Calculated properties

[vdW-DF2] Hf2Si in P-62m, No. 189 (remark: doubtful: it includes the strain energy of another functional's geometry): ΔHf = -0.4 eV atom⁻¹ [measured: Hf2Si (I4/mcm): formation enthalpy -190 kJ/mol, or -0.65 eV/atom (298 K)]
[DFT (PBEsol)] LiO2 in P21/c, No. 14, neutral O vacancy (3-fold site), supercell size: 24 atoms: average outward displacement of the defect's nearest neighbors = 0.137 Å, max. displacement of host atoms = 0.470 Å